Computed values

PBEsol on HSE06 geometries gives N on O's site next to Sn on Si's site in alpha-quartz SiO2 (P3221) (charge 0, spin 1/2, about C1 symmetry, nucleus: O with 2 Si at 1.60 Å, 2.64 Å from the atom with the most spin) an isotropic ¹⁷O hyperfine coupling a of -3.94 MHz, an axial ¹⁷O hyperfine coupling b (A∥ = a + 2b) of -2.09 MHz, a quadrupole coupling eQVzz/h of ¹⁷O of -4.84 MHz and a net spin on the atom (in its Voronoi cell) of 0.011 electrons.
PBE0-D3(BJ) on r2SCAN+rVV10 geometries gives the reaction Si-O + H2O → Si-OH + H-O of one molecule with one Si-O bond in Y2Si2O7 with an amorphous structure (at one 1.64 Å bond picked as typical, with the attacked Si bonded to 4 O, and the leaving O to 1 Si and 2 Y at angles of 97° and 124° to the bond) (remark: not checked against measurements; a learned potential made the glass; other bonds change too; the search is unsure in glasses with a metal) an energy of the molecule beside the bond before it reacts (relative to the free gas and the empty glass) of 0.09 eV.